Simulation summary

[DFT-r2SCAN] Al-on-Mo substitution at the tetragonal-MoSi2(110)/3C-SiC(111) coincidence interface, Si-terminated on the SiC side, solute on an Mo site, 1.2 Å from the interface, 0.71 nm²/solute, 4:9 matched surface cells, rotated 0.1°, SiC strained by -2%/-2.3% (remark: not checked against measurements; an idealized interface, with no sites tried inside the SiC): E_seg vs. substitutional solute in bulk MoSi2 (E_seg < 0: segregation favored) = -1.90 eV